{"formula": "Th (110) (Fm-3m) deposited on Ta2N (10-10) (P-31m)", "xc": "r2SCAN+rVV10", "work of separation (WoS) [J/m^2]": 3.58, "closest atomic contact across the interface [Å]": 2.52, "contact potential V_c [eV]": -1.10}
{"formula": "MoSeS/SnSe2 heterobilayer", "xc": "r2SCAN+rVV10 with HSE06 band edges", "CBM of MoSeS relative to SnSe2 [eV]": 0.713}
{"formula": "Ga(010) on KBr(001) (rock salt structure)", "xc": "r2SCAN+rVV10", "remark": "this method failed a lab check: a work of adhesion's change between two substrates", "interfacial cleavage energy [J/m^2]": 0.20, "work of adhesion W_ad (at most 2γ_metal) [J/m^2]": 0.20, "contact angle θ [deg]": 148}
{"formula": "junction between BaSn0.75Zr0.25O3 and SrSnO3, strained to BaSn0.75Zr0.25O3 (001)", "xc": "a dielectric-dependent hybrid+SOC", "VBM of BaSn0.75Zr0.25O3 relative to SrSnO3 [eV]": 0.090, "calculated bandgap of BaSn0.75Zr0.25O3 [eV]": 4.646, "calculated bandgap of SrSnO3 [eV]": 3.852}
{"formula": "crystalline WN/a-HfO2, with 7 O/nm² at the interface", "xc": "r2SCAN", "remark": "a learned potential made the glass; this method failed its lab check", "EWF [eV]": 5.058}
{"formula": "Cmc21 MoP2(010) on I-42d MgGeP2(110)", "xc": "r2SCAN+rVV10", "remark": "this method failed a lab check: work of separation", "work of separation (WoS) [J/m^2]": 1.09}
{"formula": "LaPb3 on Si(110)", "xc": "r2SCAN with HSE06 band edges", "remark": "this method failed its lab check", "Φ_Bn [eV]": 0.59, "Φ_Bp [eV]": 0.53}
{"formula": "V3Si on ZnO(10-10)", "xc": "r2SCAN with HSE06 band edges", "remark": "this method failed its lab check", "Φ_Bn [eV]": -0.11, "Φ_Bp [eV]": 2.61}